single-silanol-terminated (101) surface of α-cristobalite SiO2 with a hydroxyl density of 4.9 nm⁻², etch step (*O)3SiF + HF(g) + H2O(g) → (*O)2SiF2 + *OH + H2O(g) (HF breaking the Si-O back bond, with H2O as the proton's relay; biaxially strained by -2%), A_cell = 1.57 nm² by r²SCAN+rVV10 (remark: this method missed its lab check on barriers) → reaction barrier measured from the adsorbed initial state 1.30 eV, transition-state energy relative to the separated reactants -0.05 eV, reverse activation energy relative to the adsorbed products 0.46 eV
bare Ta(110), etch step CH3F(g) → CH3 (on 3 Ta) + F (on 3 Ta) (CH3F breaking its C-F bond), 1.23 nm² cell by RPBE//r²SCAN+rVV10 (remark: not checked against measurements) → reaction barrier with respect to the adsorbed reactant 0.61 eV, transition-state energy relative to the separated reactants 0.70 eV, energy barrier for the back reaction 3.24 eV, overall activation energy, taken as the largest climb from any state to a later one 0.70 eV
clean GaAs(110), etch step *AsH + HCl(g) → Cl (on 1 Ga) + *AsH-H (HCl splitting its H-Cl bond; once the site has reacted with 1 HCl), A_cell = 1.35 nm² by r²SCAN+rVV10 (remark: not checked against measurements; a barrierless path may exist) → reaction barrier measured from the adsorbed initial state 0.86 eV, transition-state energy relative to the separated reactants 0.10 eV, energy barrier for the reverse reaction 0.54 eV
β-Si3N4(0001) with 6.0 NH2 and 6.0 NH per nm², reaction N-H* + Ti(OEt)4 → N-Ti(OEt)3* + EtOH (first ligand exchange), 1.50 nm² cell by RPBE//r²SCAN+rVV10 (remark: r2SCAN+rVV10 missed its lab check on barriers) → ΔE‡ relative to the adsorbed reactants 0.84 eV, transition-state energy relative to the separated reactants 1.45 eV, reverse activation energy relative to the adsorbed products 0.24 eV, overall barrier height including desorption, max(Ej − Ei) over all states i and later states j 1.45 eV
Ge(111) with a monolayer of H (one on each outermost Ge atom), etch step (*Ge)GeH2Cl + HF(g) + H2O(g) → *GeH + GeH2ClF(g) + H2O(g) (HF breaking the last Ge-Ge back bond, with H2O as the proton's relay), A_cell = 1.25 nm² by r²SCAN+rVV10 (remark: this method missed its lab check on barriers; a barrierless path may exist) → reaction barrier measured from the adsorbed initial state 1.54 eV, transition-state energy relative to the separated reactants 0.71 eV, reverse activation energy relative to the adsorbed products 1.15 eV
adsorbate-free zinc-blende ZnS(110) surface, etch step (*Br)(*SH)2ZnBr → the surface without it + ZnBr2(g) (ZnBr2 leaving; once the site has reacted with 2 HBr), 1.22 nm² slab cell by HSE06-D3(BJ)//r²SCAN+rVV10 (remark: not checked against measurements; no saddle was found) → activation energy Ea 1.41 eV
bare monoclinic ZrO2(001), etch step *OH + *OH → *O + H2O(g) (H2O forming from OH and a neighbouring OH; once the site has reacted with 2 HCl), 1.07 nm² cell by rev-vdW-DF2//r²SCAN+rVV10 (remark: not checked against measurements; the initial surface may have a lower form; the surface is metastable, as it has a lower form) → activation barrier 1.18 eV, maximum energy increase from any state to any later state along the reaction path, counting desorption 1.65 eV
4H-SiC(0001), with one H on each top Si atom, etch step (*C)3Si(OH) + H2O(g) → (*C)2Si(OH)2 + *CH (H2O breaking the Si-C back bond), 0.98 nm² cell by RPBE//r²SCAN+rVV10 (remark: r2SCAN+rVV10 missed its lab check on barriers; on the hexagonally stacked one of this polytype's two terraces) → reaction barrier measured from the adsorbed initial state 3.50 eV, transition-state energy relative to the separated reactants 3.36 eV, energy barrier for the reverse reaction 1.33 eV
Si(111) with a monolayer of H (one on each outermost Si atom), etch step (*Si)3Si(CH3) + HCl(g) → (*Si)2SiCl(CH3) + *SiH (HCl breaking the Si-Si back bond), A_cell = 1.15 nm² by HSE06-D3(BJ)//r²SCAN+rVV10 with a ωB97M-V cluster correction (remark: r2SCAN+rVV10 missed its lab check on barriers; a lower path may exist) → reaction barrier measured from the adsorbed initial state 1.99 eV, transition-state energy relative to the separated reactants 1.84 eV, energy barrier for the reverse reaction 1.71 eV, effective barrier (largest energy rise from an earlier to a later state along the pathway) 1.99 eV
InF3(01-12) surface, ligand transfer F* + GaCl3 → Cl* + GaFCl2, which hands Cl to a top In atom (originally bonded to 6 F), 1.17 nm² slab cell by RPBE//r²SCAN+rVV10 (remark: r2SCAN+rVV10 missed its lab check on barriers; a higher saddle may lie on the way) → reaction barrier with respect to the adsorbed reactant 1.09 eV, transition-state energy relative to the separated reactants 0.52 eV, reverse activation energy from the adsorbed products 0.12 eV
NH2/OH/NH-terminated a-Si2N2O (1.7, 3.4 and 3.4 groups/nm², respectively), etch step (*O)SiF3 + H2O(g) → *OH + SiF3(OH)(g) (H2O breaking the last Si-O back bond; once the site has reacted with 2 HF; the site also has a dative bond to *NH2), reacting Si with initial Si–F 1.64, 1.64, 1.67 Å, Si–N 1.74 Å and Si–O 1.77 Å, 1.77 Å bond cleaved, 1.18 nm² supercell by HSE06-D3(BJ)//r²SCAN+rVV10 (remark: r2SCAN+rVV10 missed its lab check on barriers; a higher saddle may lie on the way; its edge-sharing tetrahedra may be unusually reactive; one patch of a glass that a learned potential made; one site of one small amorphous model; other bonds change too; the reference surface relaxed to a lower form; the surface is metastable, as it has a lower form) → reaction barrier measured from the adsorbed initial state 1.76 eV, transition-state energy relative to the separated reactants 1.23 eV, activation energy Ea of the reverse reaction from an intermediate 1.87 eV
a-MgSiO3, reaction Si-O + H2 → Si-H + H-O of one molecule with one Si-O bond, for the bond with the lowest-energy transition state found by r²SCAN+rVV10 (remark: barely checked against measurements; a learned potential made the glass; probably about 0.2 eV too low, to judge by coupled cluster on molecules; the search is unsure in glasses with a metal) → reaction barrier measured from the molecule's most stable state beside the bond 1.49 eV
clean Rh(111), reaction AlMe2(OiPr) → AlMe(OiPr)* + Me* (dissociative adsorption), in-plane supercell area 0.99 nm² by r²SCAN+rVV10 (remark: this method missed its lab check on barriers; a higher saddle may lie on the way; no saddle was found; r2SCAN+rVV10's magnetism here may be an artefact) → Ea (relative to the path's starting point) 0.00 eV
a-MgAl2O4, reaction Mg-O + HF → Mg-F + H-O of one molecule with one Mg-O bond, at one 2.01 Å bond chosen for a low-lying TS, where the attacked Mg has 5 O neighbors and the leaving O has 2 Al and 1 Mg, at 98° and 151° to the bond by r²SCAN+rVV10 (remark: barely checked against measurements; a learned potential made the glass; other bonds change too; probably about 0.2 eV too low, to judge by coupled cluster on molecules; the search is unsure in glasses with a metal; includes the molecule's move from another atom, where it may react more easily; the attacked bond doesn't fully break) → reaction barrier measured from the molecule's most stable state beside the bond 0.12 eV
Ti(0001) with 7.6×10¹⁴ F/cm² on its terrace, etch step *TiF2 + *F → TiF3(g) (the Ti is an adatom, and takes F from the terrace), 1.19 nm² slab cell by RPBE//r²SCAN+rVV10 (remark: not checked against measurements; a higher saddle may lie on the way; its electronic state is in doubt; r2SCAN+rVV10's magnetism here may be an artefact) → activation energy Ea 0.74 eV, reverse activation energy from the adsorbed products 0.18 eV
a-ZrSiO4, reaction Si-O + NH3 → Si-NH2 + H-O of one molecule with one Si-O bond, averaged over 3 representative bonds by rev-vdW-DF2 on r²SCAN+rVV10 geometries (remark: barely checked against measurements; a learned potential made the glass; probably about 0.2 eV too low, to judge by coupled cluster on molecules; the search is unsure in glasses with a metal; includes the molecule's move from another atom, where it may react more easily; at some sites a higher saddle may lie on the way) → reaction barrier measured from the molecule's most stable state beside the bond 2.61 eV